| Crystal | Space group | Case | measured | Functional | Remark | Result |
|---|---|---|---|---|---|---|
| KSeO2F | P21/m | - | - | HSE06+BSE | - | binding energy of the lowest direct exciton 2.488 eV; energy of the lowest bright exciton 2.320 eV |
| AgH2OCl | Pmma | +2% biaxial strain in the (001) plane | - | HSE06+BSE | - | binding energy of the lowest direct exciton 0.573 eV |
| MgTiO3 | R32 | ordering with R32 symmetry, 75% of pairs unlike | MgTiO3 (geikielite (hexagonal), R-3): refractive index = 2.19 (mean index) | HSE06+BSE | - | binding energy of the lowest direct exciton 0.723 eV; energy of the lowest bright exciton 3.735 eV; refractive index at 589 nm with excitons 2.321 |
| C6H12N2O8 | P-1 | at 4 GPa | - | HSE06+BSE | - | binding energy of the lowest direct exciton 3.168 eV |
| PbFBr | Cmcm | - | - | HSE06+BSE | - | binding energy of the lowest direct exciton 0.592 eV; energy of the lowest bright exciton 3.221 eV; refractive index at 589 nm with excitons 2.535 |
| Ca2MoO5 | C2 | - | - | HSE06+BSE | - | binding energy of the lowest direct exciton 1.704 eV; energy of the lowest bright exciton 3.294 eV; refractive index at 589 nm with excitons 2.030 |
| BiOF | R-3m | - | BiOF (zavaritskite, P4/nmm): refractive index = 2.213 (at 589 nm) | HSE06+BSE | - | binding energy of the lowest direct exciton 0.422 eV; refractive index at 589 nm with excitons 2.341 |
| SrB2PtO6 | R-3 | - | - | HSE06+BSE | - | binding energy of the lowest direct exciton 2.088 eV; energy of the lowest bright exciton 3.583 eV; onset of strong absorption (10 per μm) 3.436 eV |
| SrWO4 | I41/amd | - | SrWO4 (scheelite, I41/a): refractive index = 1.9157 (single crystal, at 435.8 nm, along c, minimum deviation prism) | G0W0+BSE | - | binding energy of the lowest direct exciton 2.092 eV; energy of the lowest bright exciton 5.570 eV; refractive index at 589 nm with excitons 1.760 |
| Ba2Sc2O5 | C2/m | - | - | HSE06+BSE | - | binding energy of the lowest direct exciton 0.809 eV; energy of the lowest bright exciton 4.799 eV; onset of strong absorption (10 per μm) 4.710 eV; reflectance at 589 nm 11.45 %; refractive index at 589 nm 2.022 |
| AgH4WNSe4 | I-4 | - | - | HSE06+BSE | - | binding energy of the lowest direct exciton 0.574 eV; energy of the lowest bright exciton 1.894 eV; onset of strong absorption (10 per μm) 1.819 eV |
| La4Y3AlO12 | P-1 | +2.4% biaxial strain in the (100) plane | - | G0W0+BSE | doubtful | binding energy of the lowest direct exciton 0.676 eV; energy of the lowest bright exciton 6.079 eV; refractive index at 589 nm with excitons 2.040 |
| CaSnTeO6 | P312 | +2% uniaxial strain along [1-100] | - | HSE06+BSE | - | binding energy of the lowest direct exciton 1.031 eV; refractive index at 589 nm with excitons 1.922 |
| CSe2 | P42/mnm | P = 1 GPa | - | HSE06+BSE | - | binding energy of the lowest direct exciton 1.261 eV; energy of the lowest bright exciton 1.691 eV |
| ScOCl | Pmmn | - | - | G0W0+BSE | - | binding energy of the lowest direct exciton 1.090 eV; energy of the lowest bright exciton 6.609 eV; refractive index at 589 nm with excitons 1.855 |
| OCl2 | I41/amd | P = 0.5 GPa | - | HSE06+BSE | - | binding energy of the lowest direct exciton 1.530 eV |